Calculated properties

Al4Lu3Y (space group Im-3m, No. 229) / LDA / density of states within about 0.4 eV of the Fermi energy 0.420 states/eV per atom / mixing enthalpy with respect to Pm-3m YAl and Pm-3m LuAl 5.984 meV/atom